At the r²SCAN level, Nb2PtAu2 [Immm, #71] shows an average QTAIM atomic volume of Nb of 13.7 Å^3, an average QTAIM atomic volume of Pt of 19.6 Å^3 and an average QTAIM atomic volume of Au of 18.7 Å^3.
At the r²SCAN level, Sc3Ni2PdSn3 [P-62m, #189] shows a stiffness coefficient c11 of 193 GPa, a stiffness coefficient c12 of 76.0 GPa, a stiffness coefficient c13 of 92.4 GPa, a stiffness coefficient c33 of 129 GPa and a stiffness coefficient c44 of 79.4 GPa.
At the r²SCAN level, CaCu6Al5 [Fddd, #70] shows an average QTAIM atomic volume of Ca of 13.3 Å^3, an average QTAIM atomic volume of Cu of 18.0 Å^3 and an average QTAIM atomic volume of Al of 10.3 Å^3.
According to r²SCAN, V3SiN [Cmcm, #63] has a stiffness coefficient c44 of 74.3 GPa, a stiffness coefficient c55 of 158 GPa and a stiffness coefficient c66 of 176 GPa.
According to r²SCAN, SrNp2N4 [I41/amd, #141] has a Np spin moment magnitude (with SOC) of 1.67 μ_B and a net spin moment with SOC of 3.85 μB per formula unit.
At the r²SCAN level, Rb3AuH6 [I4/mmm] shows an average QTAIM atomic volume of Rb of 30.6 Å^3, an average QTAIM atomic volume of Au of 31.8 Å^3 and an average QTAIM atomic volume of H of 13.2 Å^3.
According to r²SCAN, Na3CaB5O10 [P-1, #2] has a V_zz at the Ca nucleus of 2.57 ×10²¹ V/m², a quadrupole asymmetry parameter for calcium of 0.84, an absolute value of eQV_zz/h at the calcium nucleus of 2.54 MHz and a Ca NQR frequency ν_NQR (highest line) of 0.502 MHz.
According to r²SCAN, Sc3Mg2 [R-3m] has a μ_0M_s of 0.083 T and an electron spin polarisation at ε_F of -20 %.